DFT results

Compound	Space group	System	Functional	Remark	Result
Ga2Al4P3As3	P3m1	-	HSE	-	calculated band gap 1.9 eV
Ruddlesden-Popper Ba2ZrO4	-	+2% uniaxial strain along [100]	HSE	-	calculated smallest direct gap 4.689 eV
TiCr2	Fd-3m	+3% biaxial strain in the (001) plane, other dimensions held	HSEsol	-	density of states within about 0.2 eV of the Fermi level 0.340 states/eV per atom; energy relative to the unstrained cell 34.75 meV/atom; mean in-plane stress, positive in tension 13.80 GPa
Al3GaC2O2	Fmm2	+0.8% uniaxial strain along [010]	PET-OMAD-S (machine-learned potential)	-	volume 11 Å³/atom
V7Pt	Im-3m	-	GGA-PBEsol	-	bulk modulus 221 GPa
CsRb2InBr3Cl	Pm	-	GGA-PBEsol	without LO-TO splitting	top optical phonon 134 cm-1
ScPtAu	I4mm	-	AM05	-	calculated band gap 0.0 eV
CuFe2IO6	R3	-	HISS	-	volume 12 Å³/atom